Calculated properties

When Na3 O4 P1 (Pmn2_1) is calculated with r2SCAN (remark: without LO-TO splitting), the ω_max(Γ) is 1041 cm⁻¹.
When Hf1 O4 Sn1 (Cmmm) (temperature: 300) is calculated with HSE06, the HSE06 lattice thermal conductivity κ_lat in the c direction at 300 K from the phonon Boltzmann equation is 47.95 W m⁻¹ K⁻¹.